Computed values

## TiMo3 in Fm-3m
OFR2 results
density of electronic states g(E) within roughly 0.2 eV on either side of the Fermi level: 0.795 states/eV per atom
average Fermi velocity: 5.585 10⁵ m/s
ΔE (vs. Immm phase): 28.48 meV/atom

## AuCoTe2 in P6_3/mmc
GGA-PBEsol results
bulk elastic modulus: 75 GPa